Crystal; Symmetry; Case; Functional; Result; experimental value
ordered Pt3Ge0.5Si0.5; P4/mmm; 1.5 GPa; PBE; electronic density of states near the Fermi level (within about 0.2 eV) 0.365 states/eV per atom; -
ilmenite-type NaNbO3; -; -; PBEsol; computed energy band gap 4.11 eV; NaNbO3 (perovskite, Pbcm): band gap 3.3 eV